* α-cristobalite SiO2(101) with a single-silanol surface concentration of 4.9 × 10¹⁴ cm⁻², reaction O-GeH3* + H2O → O-GeH2(OH)* + H2 (co-reactant's ligand exchange; following O-H* + Ge2H6 → O-GeH3* + GeH4; the grafted Ge is bonded to one O of the surface; GeH3 = germyl), slab area 1.63 nm² per cell: r²SCAN+rVV10 top of the slab's occupied states referenced to vacuum after the step once any gaseous product has left -7.86 eV, E_LUMO − E_vac of the slab after reaction, with any gaseous byproduct removed -1.43 eV, post-step minus pre-step surface dipole moment per cell (outward positive, any released gas excluded) -0.05 e Å